DFT results

Calculations on HfRhIrPt (Pmmm) with r²SCAN yield a worst-axis ρ$_{0λ}$ of 11.5 ×10⁻¹⁶ Ω m².

Calculations on Sc3CuAu2In3 (P-62m) with r²SCAN yield a worst-axis ρ$_{0λ}$ of 199 ×10⁻¹⁶ Ω m².

Calculations on tetragonal Ga$_4$IrCo$_3$ (#139) with r²SCAN yield a worst-axis ρ$_{0λ}$ of 24.0 ×10⁻¹⁶ Ω m² and a spin polarisation of the current of 17 %.

Calculations on rhombohedral SnAlSe (#166) with r2SCAN+rVV10 yield a worst-axis ρ$_{0λ}$ of 221 ×10⁻¹⁶ Ω m².